Computed values

Compound & Case & Theory & Remark & Highest occupied energy level in the top half of the slab with respect to vacuum [eV] & Conduction band edge of the slab's upper half on the absolute (vacuum) scale [eV] \\
\hline
tetragonal SrTiO$_{3}$(001) with TiO$_{2}$ termination, initially bare, after uptake of 5.0 HCl/nm² & simulation cell with a 1.21 nm² cross-section parallel to the surface & r2SCAN+rVV10 & a rebuilt layer, which a real surface needn't reach & -7.66 & -5.25 \\